CdSnGe2O7 (space group No. 5), -2.4% biaxial strain in the (001) plane / DFT-PBEsol / average electron effective mass: 0.25 m0
ordered AlP0.75As0.25 (space group No. 38) / RPBE+D3 / average electron effective mass: 0.31 m0
CaSnTi2O6 (space group P4/mmm) / PBEsol+U (remark: doubtful) / average electron effective mass: 0.65 m0
Cs2ZrBr3I3 (space group R3m), +2% biaxial strain in the (0001) plane / DFT-PBEsol (remark: doubtful) / average electron effective mass: 1.31 m0
InGaAl2N4 (space group No. 187), at 2 GPa / DFT-r2SCAN / average electron effective mass: 0.20 m0
CdHg2Zn2S5 (space group No. 44), -1.5% biaxial strain in the (010) plane / DFT-PBE / average electron effective mass: 0.08 m0
Ga6PAs5 (space group No. 8), -0.75% biaxial strain in the (001) plane / r²SCAN+D3(BJ) / average electron effective mass: 0.06 m0
BaZrO2Cl2 (space group No. 99), at 4 GPa / DFT-PBE / average electron effective mass: 0.71 m0
CdZn2Te3 (space group P3m1), -2% uniaxial strain along [1-100] / PBEsol+D3 / average electron effective mass: 0.06 m0
Sr2HfTiO6 (space group No. 25), +1.5% biaxial strain in the (010) plane / DFT-r2SCAN / average electron effective mass: 1.79 m0
CsH2SbO4 (space group P21), -0.75% biaxial strain in the (001) plane / revPBE / average electron effective mass: 0.74 m0
M'-yttrium tantalate (space group No. 13), +0.8% uniaxial strain along [100] / DFT-PBE / average electron effective mass: 1.82 m0
Si2GeO6 (space group No. 21) / DFT-PBEsol / average electron effective mass: 0.54 m0
Zn6SeTe5 (space group No. 156), -1% uniaxial strain along [1-100] / vdW-DF-cx / average electron effective mass: 0.12 m0
ordered AlSe0.5S0.5 (space group No. 160) / PBE+D3(BJ) / average electron effective mass: 0.46 m0
ordered Mg0.5Zn0.5O (space group No. 123), +1% uniaxial strain along [100] / DFT (LDA) / average electron effective mass: 0.25 m0